Simulation summary

formula, space group, functional, remark, energy of mixing from LaPtPd4 and LaPtNi4 in the Cmmm structure [meV/atom]
LaPtNi3Pd, Imma, r2SCAN+rVV10, doubtful: the cell and its end members may not have kept one structure, 33.37